First-principles data

scalar-relativistic r2SCAN gives an isolated neutral In–Bi atom pair (lowest electronic state found, relative to the separate atoms) (remark: not checked against measurements) an interaction potential at an internuclear distance of 0.4 Å of 8846.3 eV, an interaction potential at an internuclear distance of 0.45 Å of 6211.2 eV, an interaction potential at an internuclear distance of 0.5 Å of 4516.6 eV, an interaction potential at an internuclear distance of 0.6 Å of 2552.9 eV, an interaction potential at an internuclear distance of 0.7 Å of 1486.7 eV and an interaction potential at an internuclear distance of 0.8 Å of 895.7 eV.
scalar-relativistic Hartree-Fock gives an isolated neutral K–Ru atom pair (lowest electronic state found, relative to the separate atoms) (remark: not checked against measurements) an interaction potential at an internuclear distance of 0.25 Å of 8857.4 eV, an interaction potential at an internuclear distance of 0.3 Å of 5892.8 eV, an interaction potential at an internuclear distance of 0.35 Å of 4054.7 eV, an interaction potential at an internuclear distance of 0.4 Å of 2813.1 eV, an interaction potential at an internuclear distance of 0.45 Å of 2020.4 eV and an interaction potential at an internuclear distance of 0.5 Å of 1492.1 eV.